Formula  Symmetry  System  Method  Remark  Result
Sc<sub>2</sub>Ge<sub>2</sub>Se<sub>5</sub>  -  2D sheet, biaxial strain ε<sub>∥</sub> = +2%  PET-OMAD-S (machine-learned potential)  -  strain energy E<sub>s</sub> 5.169 meV/atom; avg. in-plane σ<sub>2D</sub> (tension > 0) 2.778 N/m
VTaSi<sub>4</sub>  P2, No. 3  +2% biaxial strain parallel to (100)  DFT-LDA  doubtful  strain energy E<sub>s</sub> 15.54 meV/atom
Al<sub>2</sub>GaInN<sub>4</sub>  Cm, No. 8  under biaxial strain of +1.6% in the (001) plane, other dimensions fixed  GGA-PBE  -  strain energy E<sub>s</sub> 6.717 meV/atom; average in-plane normal stress (+ tensile, − compressive) 5.829 GPa
AlW<sub>6</sub>SiC<sub>4</sub>  P-6m2, No. 187  -1% uniaxial deformation along [1-100]  MACE-MPA-0 (machine-learned potential)  -  strain energy E<sub>s</sub> 0.919 meV/atom; longitudinal stress in uniaxial tension (+) or compression (−) -2.481 GPa